{"compound": "rock-salt TaC(001) / bcc Mo(110) junction", "system": "bottom layer named first, 5:7 surface-cell coincidence, residual strain ≤ 0.6%, close-packed rows at 9° to those of the preceding crystal", "method": "r²SCAN", "remark": "an idealized interface", "interlayer spacing (between the lower TaC and the upper Mo) [Å]": 2.18, "shortest C-Mo distance (between the lower TaC and the upper Mo) [Å]": 2.12, "shortest Ta-Mo distance (between the lower TaC and the upper Mo) [Å]": 2.64}
{"compound": "fcc Cu(111) / 4 atomic planes of hcp Ti(0001) / hcp Ru(0001) junction", "system": "films in order from the bottom, supercell of 19/13/16 surface cells, strained ≤ 2.4% to match, close-packed rows of each film at 10° then 14° to those of the film below", "method": "r²SCAN", "remark": "an idealized interface", "interlayer spacing (between the lower Cu and the Ti) [Å]": 2.25, "shortest Cu-Ti distance (between the lower Cu and the Ti) [Å]": 2.46}
{"compound": "the MnP-type NiSi(010) / 4 atomic planes of hcp Ti(0001) / MnP-type NiSi(010) junction", "system": "listed from the bottom up, matched at 1:4:1 surface cells, strained by up to 3.4%, each crystal's close-packed rows turned from the last one's by 13° then 13°", "method": "r²SCAN", "remark": "an idealized interface; a layer is distorted or partly rebuilt", "interlayer spacing (between the Ti and the upper NiSi) [Å]": 1.85, "shortest Ti-Si distance (between the Ti and the upper NiSi) [Å]": 2.45, "shortest Ti-Ni distance (between the Ti and the upper NiSi) [Å]": 2.45}
{"compound": "rock-salt ZrN(001) / bcc W(110) junction", "system": "bottom layer named first, 4:6 surface-cell coincidence, residual strain ≤ 1.8%, close-packed rows at 11° to those of the preceding crystal", "method": "r²SCAN", "remark": "an idealized interface", "interlayer spacing (between the lower ZrN and the upper W) [Å]": 2.55, "shortest N-W distance (between the lower ZrN and the upper W) [Å]": 2.25, "shortest Zr-W distance (between the lower ZrN and the upper W) [Å]": 2.65}
{"compound": "C11b MoSi2(110) / 4 atomic planes of bcc Ta(110) / C11b MoSi2(110) junction", "system": "films in order from the bottom, supercell of 3/7/3 surface cells, strained ≤ 2.1% to match, close-packed rows of each film at 6° then 6° to those of the film below", "method": "r²SCAN", "remark": "an idealized interface", "interlayer spacing (between the lower MoSi2 and the Ta) [Å]": 2.33, "shortest Si-Ta distance (between the lower MoSi2 and the Ta) [Å]": 2.63, "shortest Mo-Ta distance (between the lower MoSi2 and the Ta) [Å]": 2.73}
{"compound": "Ru(hcp)(0001) / TaN(NaCl-type)(111), 15 atomic planes, Ta-terminated / Ru(hcp)(0001)", "system": "films in order from the bottom, supercell of 4/3/4 surface cells, strained ≤ 0.3% to match, close-packed rows of each film at 30° then 30° to those of the film below", "method": "r²SCAN", "remark": "an idealized interface; a lower structure may exist", "interlayer spacing (between the lower Ru and the TaN) [Å]": 2.21, "shortest Ru-N distance (between the lower Ru and the TaN) [Å]": 3.63, "shortest Ru-Ta distance (between the lower Ru and the TaN) [Å]": 2.45}
{"compound": "the fcc Cu(111) / I4/mmm Al4Ca(100) junction", "system": "listed from the bottom up, matched at 26:3 surface cells, strained by up to 2%, each crystal's close-packed rows turned from the last one's by 8°", "method": "r²SCAN", "remark": "an idealized interface", "interlayer spacing (between the lower Cu and the upper Al4Ca) [Å]": 2.13, "shortest Cu-Al distance (between the lower Cu and the upper Al4Ca) [Å]": 2.39, "shortest Cu-Ca distance (between the lower Cu and the upper Al4Ca) [Å]": 2.79}
{"compound": "bcc Mo(110) / 9 atomic planes of O-terminated monoclinic MoO2(010) / bcc W(110) junction", "system": "films in order from the bottom, supercell of 12/3/12 surface cells, strained ≤ 3.8% to match, close-packed rows of each film at 12° then 12° to those of the film below", "method": "r²SCAN", "remark": "an idealized interface; a layer is distorted or partly rebuilt; a lower structure may exist", "interlayer spacing (between the lower Mo and the MoO2) [Å]": 1.35, "shortest Mo-O distance (between the lower Mo and the MoO2) [Å]": 2.00, "shortest Mo-Mo distance (between the lower Mo and the MoO2) [Å]": 2.57}